According to HSE06 on r2SCAN geometries, an O atom (bonded to 2 In and 1 Ga at 1.86 to 2.16 Å) in amorphous InGaZnO4 of low density (5.24 g/cm³) (defect-free, quenched sample 6) (remark: such values missed their lab check; a learned potential made the glass) has a C_Q(¹⁷O) of 4.49 MHz.